First-principles data

Task: estimate the MACE-MPA-0 (machine-learned potential) result for Pd5Zn [C2/m].
Answer: GH 43.69 GPa, Young's modulus (Voigt–Reuss–Hill average) 119.4 GPa, Poisson's ratio (Hill) 0.366, polycrystalline longitudinal sound velocity 4.362 km s⁻¹, aggregate shear-wave velocity VS 2.005 km s⁻¹ and Debye temperature from elastic constants 271.5 K